DFT results

* MgNb4O10 (P1): DFT-HSE06 calculated band-gap energy 1.26 eV
* In$_{4}$SeS$_{5}$ (P3m1, no. 156): DFT-HSE06 calculated band-gap energy 2.07 eV
* MoCuO$_{4}$-III (P$\bar{1}$, no. 2): r2SCAN+U calculated band-gap energy 1.94 eV
* melilite CoSr$_{2}$Si$_{2}$O$_{7}$: r2SCANh calculated band-gap energy 3.81 eV
* In$_{2}$IrCa (Cmcm, no. 63): DFT-r2SCAN calculated band-gap energy 0.00 eV
* Au$_{2}$BaSiSe$_{4}$ (C222$_{1}$, no. 20): DFT-HSE06 calculated band-gap energy 1.61 eV
* RbAsCl$_{4}$ (P2$_{1}$/c, no. 14): DFT-HSE06 calculated band-gap energy 4.49 eV
* Th$_{5}$Ge$_{4}$Se (Immm, no. 71): r2SCAN+rVV10 calculated band-gap energy 0.00 eV
* Sn$_{2}$Al$_{2}$Ca$_{2}$O$_{9}$ (Pbcn, no. 60): DFT-HSE06 calculated band-gap energy 4.84 eV
* NiTiP (Pnma, no. 62): DFT-HSE06 calculated band-gap energy 0.00 eV
* CrInO$_{3}$ (R3c, no. 161): DFT-HSE06 calculated band-gap energy 3.43 eV
* olivine-type Mn$_{2}$SiS$_{4}$ (Pnma, no. 62): DFT-HSE06 calculated band-gap energy 2.52 eV